Calculated properties

[HSE06 hybrid DFT] orthorhombic BeSiN2 [Pna2_1], Mo(Si) defect, 1 of 8 replaced: cell length a = 5.042 Å, unit-cell parameter b = 5.792 Å, c-axis lattice parameter = 4.670 Å, average nearest-neighbor distance at the 4-coordinate dopant site = 1.958 Å, change in average atomic volume = 2.937 %
[r2SCAN meta-GGA] orthorhombic Ga4NPAs2 [Pmm2], Si(P) defect, 1 of 4 replaced: cell length a = 3.733 Å, unit-cell parameter b = 7.605 Å, c-axis lattice parameter = 5.327 Å, average nearest-neighbor distance at the 4-coordinate dopant site = 2.391 Å, change in average atomic volume = 0.318 %
[DFT (PBEsol)] tetragonal ScRh2CoB [P4/mmm]: cell length a = 4.060 Å, c-axis lattice parameter = 3.866 Å
[r2SCAN meta-GGA] Nb5Si3 [P63/mcm], Li substituting for Si, 1 in 12: cell length a = 7.548 Å, c-axis lattice parameter = 5.237 Å, average nearest-neighbor distance at the 11-coordinate dopant site = 2.768 Å, change in average atomic volume = 0.014 %
[DFT (PBEsol)] tetragonal TiIrCo6 [P4/mmm], Pt(Ir) defect, 1 of 4 replaced: cell length a = 3.536 Å, c-axis lattice parameter = 7.185 Å, average nearest-neighbor distance at the 12-coordinate dopant site = 2.520 Å, change in average atomic volume = 1.695 %
[r2SCAN meta-GGA] MgCd2HgTe4 [Pm], Cl substituting for Te (next to 1 Cd, 2 Hg and 1 Mg), 1 in 16: cell length a = 8.021 Å, unit-cell parameter b = 4.671 Å, c-axis lattice parameter = 7.995 Å, average nearest-neighbor distance at the 4-coordinate dopant site = 3.042 Å, change in average atomic volume = 0.946 %
[r2SCAN meta-GGA] L12 TiRh3, Ag(Rh) defect, 1 of 24 replaced: cell length a = 3.829 Å, average nearest-neighbor distance at the 12-coordinate dopant site = 2.748 Å, change in average atomic volume = 0.663 %
[r2SCAN meta-GGA] tetragonal BaZn2GaP [I4mm], Cs(Ba) defect, 1 of 5 replaced: cell length a = 4.554 Å, c-axis lattice parameter = 10.22 Å, average nearest-neighbor distance at the 18-coordinate dopant site = 3.511 Å, change in average atomic volume = 1.308 %
[r2SCAN meta-GGA] tetragonal Mg9InGa2 [P4/mmm], Si(Ga) defect, 1 of 8 replaced: cell length a = 4.378 Å, c-axis lattice parameter = 12.98 Å, average nearest-neighbor distance at the 12-coordinate dopant site = 3.043 Å, change in average atomic volume = -0.391 %
[DFT (PBEsol)] hexagonal PuIr3B2 [P6/mmm], Pd(Ir) defect, 1 of 18 replaced: cell length a = 5.523 Å, c-axis lattice parameter = 2.996 Å, average nearest-neighbor distance at the 4-coordinate dopant site = 2.179 Å, change in average atomic volume = 0.129 %
[r2SCAN meta-GGA] tetragonal MoGeSi [P4/mmm], W(Mo) defect (next to 8 Ge and 2 Si), 1 of 8 replaced: cell length a = 3.264 Å, c-axis lattice parameter = 8.006 Å, average nearest-neighbor distance at the 10-coordinate dopant site = 2.679 Å, change in average atomic volume = 0.048 %
[r2SCAN meta-GGA] rhombohedral Sc4AgCu2Zn [R-3m]: cell length a = 4.675 Å, c-axis lattice parameter = 22.97 Å
[r2SCAN meta-GGA] CaIn2Ga2 [I4/mmm]: cell length a = 4.588 Å, c-axis lattice parameter = 11.25 Å
[r2SCAN meta-GGA] hexagonal MgZnGa [P-6m2]: cell length a = 4.308 Å, c-axis lattice parameter = 3.250 Å
[r2SCAN meta-GGA] Ca4GeP [P4/mmm]: cell length a = 4.947 Å, c-axis lattice parameter = 6.970 Å
[HSE06 hybrid DFT] monoclinic ZnMoO4, Pd(Zn) defect, 1 of 4 replaced: cell length a = 4.726 Å, unit-cell parameter b = 5.817 Å, c-axis lattice parameter = 4.886 Å, average nearest-neighbor distance at the 6-coordinate dopant site = 2.181 Å, change in average atomic volume = 1.834 %
[r2SCAN meta-GGA] hexagonal AgCuO2 [P6_3/mmc], Zn(Cu) defect, 1 of 8 replaced: cell length a = 2.973 Å, c-axis lattice parameter = 12.28 Å, average nearest-neighbor distance at the 6-coordinate dopant site = 2.037 Å, change in average atomic volume = 0.463 %
[r2SCAN meta-GGA] rhombohedral Y2PtTe [R-3m]: cell length a = 4.152 Å, c-axis lattice parameter = 21.79 Å, theoretical density = 7.665 g/cm3, mean NN distance = 2.932 Å, shortest interatomic contact = 2.848 Å
[DFT (PBEsol)] tetragonal MnGaGe [P4/nmm], Pb(Ge) defect, 1 of 8 replaced: cell length a = 3.921 Å, c-axis lattice parameter = 5.799 Å, average nearest-neighbor distance at the 9-coordinate dopant site = 2.765 Å, change in average atomic volume = 3.117 %
[r2SCAN meta-GGA] orthorhombic BeH2O2 [P2_12_12_1], B(Be) defect, 1 of 8 replaced (remark: doubtful): cell length a = 4.613 Å
[r2SCAN meta-GGA] tetragonal Ni2CuSn [P4/mmm]: cell length a = 3.790 Å, c-axis lattice parameter = 3.606 Å
[r2SCAN meta-GGA] monoclinic Hf4Zr2CN5 [C2/m], O(N) defect (site 2 of 3), 1 of 15 replaced: cell length a = 5.590 Å, unit-cell parameter b = 9.709 Å, c-axis lattice parameter = 5.597 Å, average nearest-neighbor distance at the 6-coordinate dopant site = 2.367 Å, change in average atomic volume = 0.161 %
[r2SCAN meta-GGA] Fe5Si3 [P63/mcm], Cu substituting for Fe (8-fold site), 1 in 20: cell length a = 6.709 Å, c-axis lattice parameter = 4.675 Å, average nearest-neighbor distance at the 8-coordinate dopant site = 2.400 Å, change in average atomic volume = 0.176 %
[DFT (PBEsol)] monoclinic Mn2Fe4Co3Ni3 [Pm], Zn(Ni) defect (site 2 of 3), 1 of 12 replaced (remark: doubtful): cell length a = 4.928 Å, unit-cell parameter b = 2.464 Å, c-axis lattice parameter = 10.76 Å, average nearest-neighbor distance at the 12-coordinate dopant site = 2.522 Å, change in average atomic volume = 0.968 %